compound	space group	system	functional	calculated band gap [eV]
monoclinic ordered Mg₀.₂₅Hg₀.₂₅Zn₀.₅Se₀.₂₅S₀.₇₅	Cm, No. 8	-	PBEsol+D3(BJ)	1.18
PtPd₂Te₆	-	(11-20) thin film, about 10 Å thick ({10-10} on the underlying hexagonal axes), with Se for the outermost Te	vdW-DF3-opt2	0.00
rhombohedral ordered GeS₀.₅Se₀.₂₅Te₀.₂₅	R3m, No. 160	(11-20) facet, 3.9 Å film	HSEsol	1.59
rhombohedral Cu₂Ni₃Ge₂	R-3m, No. 166	(0001) facet, 12.3 Å film	HSE06	0.00